DFT results

- CdZnSeTe in R3m, neutral cadmium vacancy, 28-atom cell, from the pure elements: PBE E_form 2.90 eV